Crystal  Symmetry  Functional  Computed smallest valence-to-conduction band gap at the same k-point [eV]
MgZn2Se2Te  No. 44  N12  1.284